## SrMoNO₂ (space group P4/mmm)
r2SCAN+rVV10 results
average DOS within approximately ±0.2 eV of the Fermi level: 0.219 states/eV per atom

## Hf5CN4 (space group R-3m)
r2SCAN meta-GGA results
average DOS within approximately ±0.2 eV of the Fermi level: 0.294 states/eV per atom

## Sc₄RuRh (space group I422), P = 4 GPa
r2SCAN meta-GGA results
average DOS within approximately ±0.2 eV of the Fermi level: 0.921 states/eV per atom
Hill-averaged shear modulus GH: 28.06 GPa
Hill Young's modulus EH: 77.81 GPa
elastic stiffness coefficient c11: 172.3 GPa
elastic stiffness coefficient c12: 105.4 GPa
elastic stiffness coefficient c13: 66.53 GPa

## Mo₃Ru₃Co₂ (space group Pmm2)
optPBE-vdW results
average DOS within approximately ±0.2 eV of the Fermi level: 1.161 states/eV per atom
spin polarization near the Fermi level: -10.64 %
highest spin moment of any atom: 0.647 Bohr magnetons

## Ti₃Ge (space group Pm3̄n)
SCAN results
average DOS within approximately ±0.2 eV of the Fermi level: 1.420 states/eV per atom

## Zr₂IrRu₃ (space group R3̄m), +1.5% (0001) biaxial strain, out-of-plane dimension fixed
optB88-vdW results
remark: doubtful: the average over energy may be far from the value at the Fermi level itself, and can even change the other way
average DOS within approximately ±0.2 eV of the Fermi level: 1.190 states/eV per atom

## MoPt₃ (space group Pm3̄m), (001) in-plane biaxial strain of -1.5%
DFT-LDA results
average DOS within approximately ±0.2 eV of the Fermi level: 1.496 states/eV per atom
highest spin moment of any atom: 0.001 Bohr magnetons

## Mn₂RhN (space group P6̄m2)
BLYP results
average DOS within approximately ±0.2 eV of the Fermi level: 1.197 states/eV per atom
avg. Fermi velocity vF: 2.651 10⁵ m/s

## Co₂PdFe₄ (space group I4mm), (110) in-plane biaxial strain of +1.6%
r2SCAN meta-GGA results
average DOS within approximately ±0.2 eV of the Fermi level: 0.498 states/eV per atom
spin polarization near the Fermi level: -50.08 %
highest spin moment of any atom: 3.142 Bohr magnetons
strain energy: 5.602 meV/atom
direction-averaged in-plane stress σip (positive for tension): 4.557 GPa

## TaAgGa2 (space group P4/mmm), on the lattice of TaCuGa2
HSE06 hybrid DFT results
average DOS within approximately ±0.2 eV of the Fermi level: 0.172 states/eV per atom
avg. Fermi velocity vF: 9.452 10⁵ m/s

## VSe (space group P6₃/mmc), (0001) in-plane biaxial strain of -1%
DFT (PBEsol) results
remark: not the ground state
average DOS within approximately ±0.2 eV of the Fermi level: 1.055 states/eV per atom
avg. Fermi velocity vF: 2.255 10⁵ m/s
spin polarization near the Fermi level: 42.43 %
highest spin moment of any atom: 1.762 Bohr magnetons
strain energy: 0.863 meV/atom
direction-averaged in-plane stress σip (positive for tension): -0.692 GPa

## KPbTa₂O₆ (space group Fm3̄m)
MS2 results
average DOS within approximately ±0.2 eV of the Fermi level: 0.248 states/eV per atom

## CaMgAuSi₂ (space group I4̄m2), fixed SrMgAuSi₂ cell
DFT-LDA results
average DOS within approximately ±0.2 eV of the Fermi level: 0.224 states/eV per atom

## 4H-Ag (space group P63/mmc), -2% uniaxial strain along [0001]
revTPSS results
average DOS within approximately ±0.2 eV of the Fermi level: 0.270 states/eV per atom
avg. Fermi velocity vF: 13.59 10⁵ m/s

## V₂CrRuN₄ (space group P3m1), uniaxial strain ε = -3.6% along [11̄00]
r2SCAN-L results
average DOS within approximately ±0.2 eV of the Fermi level: 0.612 states/eV per atom

## TbMnSb2 (space group P4/nmm), +2.4% biaxial strain in the (001) plane
HSE06 hybrid DFT results
average DOS within approximately ±0.2 eV of the Fermi level: 0.382 states/eV per atom
spin polarization near the Fermi level: 31.83 %
highest spin moment of any atom: 6.157 Bohr magnetons

## Sn2SiGe5C2 (space group Cm), +1% biaxial strain in the (001) plane
r2SCAN meta-GGA results
average DOS within approximately ±0.2 eV of the Fermi level: 0.067 states/eV per atom
strain energy: 1.888 meV/atom
direction-averaged in-plane stress σip (positive for tension): 1.617 GPa

## V2O (space group P-3m1), on the lattice of Ti2O
DFT (PBEsol) results
average DOS within approximately ±0.2 eV of the Fermi level: 1.282 states/eV per atom
avg. Fermi velocity vF: 2.904 10⁵ m/s

## Ba₂Cd₂Sb₂O (space group I4/mmm), fixed Ba₂Sr₂Sb₂O cell
revTPSS results
average DOS within approximately ±0.2 eV of the Fermi level: 0.289 states/eV per atom

## Ti3NO2 (space group P-3m1)
WC results
average DOS within approximately ±0.2 eV of the Fermi level: 0.538 states/eV per atom

## Mg2CdY3Cu3 (space group Amm2), -2.25% biaxial strain in the (001) plane
r2SCAN meta-GGA results
average DOS within approximately ±0.2 eV of the Fermi level: 0.736 states/eV per atom
strain energy: 7.463 meV/atom
direction-averaged in-plane stress σip (positive for tension): -2.462 GPa

## LiIn₂F₆ (space group P321)
PBEsol+D3(BJ) results
average DOS within approximately ±0.2 eV of the Fermi level: 0.146 states/eV per atom

## YSc₂Pd₃ (space group P4/mmm), P = 10 GPa
rev-vdW-DF2 results
average DOS within approximately ±0.2 eV of the Fermi level: 0.669 states/eV per atom

## SrAgPb (space group P6̄2m)
HSE12s results
average DOS within approximately ±0.2 eV of the Fermi level: 0.387 states/eV per atom